Computed values

Crystal  Space group  Case  Theory  Remark  Result
CsRbK2Cl4  P2/m, no. 10  -  PET-OMat-S+D3(BJ) (machine-learned potential)  -  average volume per atom 34.8 Å^3/atom
SnSi3  Pmmn  -  CAM-B3LYP  -  computed smallest valence-to-conduction band gap at the same k-point 3.715 eV
Lu3ZrO  Pm-3m  -  DFT (LDA)  without LO-TO splitting  highest Γ-point phonon frequency 358 cm-1
Hf2PtSe6  R-3, no. 148  -  HSE06+D3(BJ)  -  formation energy from the elements -1.10 eV per atom
YMn2Si2  I4/mmm, no. 139  -  DFT-HSE06  doubtful; without LO-TO splitting  highest Γ-point phonon frequency 435 cm-1
SnGe  P-6m2, no. 187  -  DFT-HSE06  -  density of electronic states g(E) within roughly 0.2 eV on either side of the Fermi level 0.014 states/eV per atom
TiMo  Cmmm, no. 65  -  DFT-r2SCAN  -  average volume per atom 15.9 Å^3/atom
TaAu  P4/nmm, no. 129  uniaxial strain ε = -2.4% along [100]  DFT-PBEsol  without LO-TO splitting  highest Γ-point phonon frequency 185 cm-1
Al2SbAs  P4/mmm, no. 123  -  DFT-PBEsol  -  density of electronic states g(E) within roughly 0.4 eV on either side of the Fermi level 0.446 states/eV per atom; maximum phonon frequency at Γ (simulation cell) 278.9 cm-1
InY4Ga3  P4/mmm, no. 123  -  DFT (LDA)  -  formation energy from the elements -0.62 eV per atom
LaZrCo2Ge2  P-3m1, no. 164  -  SevenNet-0 (machine-learned potential)  -  VRH shear modulus G 32.16 GPa; aggregate Young's modulus Y (VRH) 86.71 GPa; elastic constant C11 156.0 GPa; elastic constant C12 77.43 GPa; elastic constant C13 74.32 GPa; elastic constant C33 109.3 GPa
BeCdGe2P4  I-4  -  DFT-r2SCAN  -  conduction-band effective mass 0.27 mₑ
Ni9CdIn2  P-3m1  on the lattice of Pt9CdIn2  PBEsol+SOC  -  net spin moment 0.25 Bohr magnetons per atom
NaLiSeO4  I-4, no. 82  -  MACE-MPA-0 (machine-learned potential)  -  VRH shear modulus G 10.36 GPa; aggregate Young's modulus Y (VRH) 28.09 GPa; elastic constant C11 53.53 GPa; elastic constant C12 26.74 GPa; elastic constant C13 27.17 GPa; elastic constant C33 33.48 GPa
BaAg2HfSe2S2  C2, no. 5  -  AM05  -  average volume per atom 26.0 Å^3/atom
MgCdO2  I-42d, no. 122  -  MVS  -  computed smallest valence-to-conduction band gap at the same k-point 1.935 eV